Simulation summary

transition-state theory on HSE06-D3(BJ)//r²SCAN+rVV10 predicts that HfCl4 adsorbed on a full inhibitor layer of dichlorodimethylsilane (bound by SiMe2Cl2 + H* → SiC2H6Cl* + HCl; 2.8 per nm²) on amorphous SiO2 surface with an OH density of 4.1 nm⁻² (supercell area 1.45 nm², p_gas = 10 Pa) (remark: not checked against measurements; one patch of a glass that a learned potential made; the slab has a lower form; with estimated vibrations) has a log10 θeq of the intact molecule at 250 °C, neglecting reactions of -7.5.